Calculated properties

LDA run on HfTaSi (space group P-62m) (remark: doubtful: it includes the strain energy of another functional's geometry) finished: E_f = -0.6 eV atom⁻¹